GaInAu (F-43m), neutral Ga-on-Au antisite (GaAu), simulation box of 24 atoms by PBEsol -> density of states N(E) averaged over approximately EF ± 0.4 eV 0.326 states/eV per atom
Zr2As3P (Pm), Hf replacing Zr (HfZr) (site 4 of 4), x_Hf = 25% by PBE -> density of states N(E) averaged over approximately EF ± 0.4 eV 0.185 states/eV per atom
MgSr4Li (I422), Zn replacing Li (ZnLi), 1 out of 4 by PBEsol -> density of states N(E) averaged over approximately EF ± 0.4 eV 1.127 states/eV per atom
RhFeSc (Imma) by PBE -> density of states N(E) averaged over approximately EF ± 0.4 eV 0.858 states/eV per atom, spin polarization near EF -12.03 %, maximum local spin moment 2.215 μ_B
TaWSi2C4 (P3m1), B substituting for C (next to 3 Si and 1 Ta), 1 in 16 by PBE -> density of states N(E) averaged over approximately EF ± 0.4 eV 0.360 states/eV per atom
Ti4NbZr3Si8 (Pmm2) by PBE -> density of states N(E) averaged over approximately EF ± 0.4 eV 0.580 states/eV per atom
SnCd3S4 (Cmmm) by revPBE (remark: doubtful: the average over energy may be far from the value at the Fermi level itself, and can even change the other way) -> density of states N(E) averaged over approximately EF ± 0.4 eV 0.106 states/eV per atom
PtTiSe4 (P-3m1) by SCAN -> density of states N(E) averaged over approximately EF ± 0.4 eV 0.257 states/eV per atom
ZrMoS4 (P-6m2), Ti substituting for Zr, 1 in 4 by r2SCAN -> density of states N(E) averaged over approximately EF ± 0.4 eV 0.157 states/eV per atom
TaNbRu6 (P4/mmm), neutral Ta vacancy, 32-atom cell by LDA -> density of states N(E) averaged over approximately EF ± 0.4 eV 1.166 states/eV per atom
Pt2SSe3 (P3m1), neutral Se vacancy (site 1 of 3), 24-atom cell by PBE+D3(BJ) -> density of states N(E) averaged over approximately EF ± 0.4 eV 0.307 states/eV per atom
NbTa2Si6 (C222), vanadium replacing Nb, 1 out of 4 by PBE -> density of states N(E) averaged over approximately EF ± 0.4 eV 0.327 states/eV per atom